Calculated properties

BaGe2 in P-3m1, no. 164 was studied in PET-OMAD-S (machine-learned potential), where its heat of formation equals -0.5 eV atom⁻¹.

Within PET-OMAD-S (machine-learned potential), LaYSn6 in Fm-3m, no. 225 is found to have a heat of formation of -0.5 eV atom⁻¹.

InGaN2 in P-4m2, no. 115 was studied in revPBE, where its heat of formation equals -0.1 eV atom⁻¹.

Within GGA-PBE, WMo5Pt2 in P-4m2 (remark: doubtful: it includes the strain energy of another functional's geometry) is found to have a heat of formation of -0.1 eV atom⁻¹.

Hf2Ni in I4/mcm, no. 140 was studied in GGA-PBE, where its heat of formation equals -0.3 eV atom⁻¹.

Within r²SCAN, TaWTi2 in Fm-3m, no. 225 is found to have a heat of formation of 0.1 eV atom⁻¹.

Within PET-OMat-S (machine-learned potential), CaMg2P2 in P-3m1 is found to have a heat of formation of -1.0 eV atom⁻¹.

Within r2SCAN+rVV10, AuCu3-type ScIn3 (remark: doubtful: it includes the strain energy of another functional's geometry) is found to have a heat of formation of -0.4 eV atom⁻¹.